Simulation summary

With PBE+D3(BJ), we obtain for Ga4GeTe8 in C2/m an average volume per atom of 33.4 Å^3/atom.